Simulation summary

HSE gives BaPb₄Zr₂Ti₃O₁₅ in Pm a ΔEf of -2.60 eV atom⁻¹.

r²SCAN gives CaLaCrTiO₆ in Pc a ΔEf of -3.32 eV atom⁻¹.

r²SCAN predicts that RbCo₂Al₉ in P6/mmm has a ΔEf of -0.27 eV atom⁻¹.

r²SCAN gives VMo₄Si₃ in I4/mcm a ΔEf of -0.48 eV atom⁻¹.

r²SCAN+rVV10 predicts that ordered Cd₀.₂₅Zn₀.₇₅S in I4̄2m has a ΔEf of -0.92 eV atom⁻¹.

r²SCAN predicts that NdZn₃V₄O₁₂ in Im3̄ has a ΔEf of -2.46 eV atom⁻¹.

r²SCAN predicts that Tm₃Cu₃Bi₄ in I4̄3d has a ΔEf of -0.54 eV atom⁻¹.

r²SCAN+D4 gives GaSiSe in R3̄m a ΔEf of -0.45 eV atom⁻¹.

r²SCAN+rVV10 gives K2Pt2Sn in Immm a ΔEf of -0.32 eV atom⁻¹.

r²SCAN+rVV10 gives TaV₂Te₆ in C2/m a ΔEf of -0.45 eV atom⁻¹.

r²SCAN predicts that Cu₇Au₅ in C2/m has a ΔEf of -0.03 eV atom⁻¹.

rev-vdW-DF2 gives DyBiBr₆ in C2 a ΔEf of -1.31 eV atom⁻¹.

r²SCAN gives BiSb₂Te₃ in P3̄m1 a ΔEf of -0.16 eV atom⁻¹.

r²SCAN+D4 gives Zr₃TaSe₈ in P3̄m1 a ΔEf of -1.39 eV atom⁻¹.

r²SCAN+rVV10 gives TlSe-type TlInSe₂ a ΔEf of -0.67 eV atom⁻¹.

vdW-DF-cx predicts that BiInSe3 in R3m has a ΔEf of -0.44 eV atom⁻¹.

r²SCAN gives Mn₄Ni₈Ga₃Ge in R3̄m a ΔEf of -0.36 eV atom⁻¹.

r²SCAN+rVV10 gives Ag₈Cu₈Zn₈Sn₇WSe₃₂ in I4̄ a ΔEf of -0.40 eV atom⁻¹.

r²SCAN+rVV10 gives KBa₃LaIn₄Bi₅ in Pc a ΔEf of -0.76 eV atom⁻¹.

r²SCAN gives Rb₈Li₈Mg₇RuO₁₆ in Cm a ΔEf of -1.96 eV atom⁻¹.

GGA-PBEsol predicts that AcMgGa2 in Pnma has a ΔEf of -0.50 eV atom⁻¹.

r²SCAN gives MnIr3 in I4/mmm a ΔEf of -0.24 eV atom⁻¹.

r²SCAN+rVV10 gives Ba₂CdSe₃ in Pnma a ΔEf of -1.87 eV atom⁻¹.

r²SCAN gives Bi₄RhGe₅O₁₈ in Pm a ΔEf of -1.46 eV atom⁻¹.

HSE gives CeGeO₄ in I4₁/a a ΔEf of -2.56 eV atom⁻¹.

HSE predicts that Ag2CO3 in P31c has a ΔEf of -0.78 eV atom⁻¹. As measured, Ag2CO3 (P21/m) has a formation enthalpy of -119.5 kcal/mol (298 K).

GGA-PBEsol predicts that ordered YSe₀.₅S₀.₅ in R3m has a ΔEf of -2.02 eV atom⁻¹.

r²SCAN gives Fe₄Ir₃ in C2/m a ΔEf of -0.07 eV atom⁻¹.

r²SCAN+rVV10 predicts that Rb2HfSi3O9 in P63/m has a ΔEf of -3.13 eV atom⁻¹.

r²SCAN+rVV10 predicts that PrAuSb2 in P4/nmm has a ΔEf of -0.82 eV atom⁻¹.

r²SCAN gives VNiGa in P4mm a ΔEf of -0.25 eV atom⁻¹.

r²SCAN+rVV10 predicts that Cs₂TeSe₄ in C2/m has a ΔEf of -0.78 eV atom⁻¹.